compound & space group & method & result \\
\hline
CaCoZn2Ga & P4/mmm & r2SCAN & 3d-projected local density of states at the Fermi level per eV per calcium atom 0.27; 3d-projected local density of states at the Fermi level per eV per cobalt atom 0.89; 3d-projected local density of states at the Fermi level per eV per zinc atom 0.004; 4s-projected local density of states at the Fermi level per eV per gallium atom 0.010; 4p-projected local density of states at the Fermi level per eV per gallium atom 0.28 \\
Mn$_2$NiPd$_6$ & Fmmm & r2SCAN & 3d-projected local density of states at the Fermi level per eV per manganese atom 0.18; 3d-projected local density of states at the Fermi level per eV per nickel atom 1.48; 4d-projected local density of states at the Fermi level per eV per palladium atom 0.58 \\